Calculated properties

crystal	symmetry	method	calculated E_g [eV]
CdAlCl4	P-1	sX-LDA	3.29